Formula, Symmetry, Theory, Remark, Result
BaCa2MgSnSiO8, "P3, #143", DFT (PBEsol), -, hole mass (harmonic mean over directions) 2.484 m_e; highest zone-centre vibration of the computed cell 907.2 cm⁻¹
InBi3SSeTe4, "Cm, #8", DFT (LDA), doubtful: the gap is so narrow that the bands may be inverted, hole mass (harmonic mean over directions) 0.173 m_e